{"formula": "aqueous [WF2(OH)4]²⁻", "case": "octahedral, triplet", "xc": "ωB97M-V/SMD//B3LYP-D4 with no outer waters", "IAO-derived charge on the tungsten atom [e]": 1.77, "mean IAO partial charge on the F ligands [e]": -0.71, "mean IAO partial charge on the OH ligands [e]": -0.59, "maximum hydrogen IAO charge [e]": 0.378, "spin population ρ_s(W)": 1.83}